Simulation summary

When a P substitutional on O (5-fold site) in YVO₃ (space group No. 62) (1 in 24) is calculated with r²SCAN, the lattice parameter along the a axis is 5.698 angstrom, the unit-cell edge length b is 7.624 angstrom, the cell parameter along the c axis is 5.317 angstrom, the average distance from the dopant site to its 2 nearest neighbors is 2.176 angstrom and the relative change in volume per atom is 2.888 %.